Formula	Space group	measured	Functional	Result
Cs2Te2S	Cc	-	r2SCAN+rVV10	magnetic moment 0.0 μ_B/atom
lithiated spinel LiCoO2	-	LiCoO2 (α-NaFeO2 type, R-3m): density = 5.16 g/cm³	r2SCAN+rVV10	D_calc 5.19 g/cc; formation energy with respect to competing phases -53 meV atom⁻¹; energy of cohesion 4.87 eV/atom